Calculated properties

We ran r2SCAN meta-GGA on niobium substituting for hafnium adjacent to tin substituting for hafnium in m-HfO2 (in the q = +1 charge state) (remark: such values missed their lab check, which had only other elements) and found that its initial-state Hf 4f BE shift vs. pristine bulk (one atom, 3.2 Å from defect center) is 0.33 eV and its initial-state Hf 4f BE shift vs. pristine bulk (one atom, 4.4 Å from defect center) is 0.10 eV.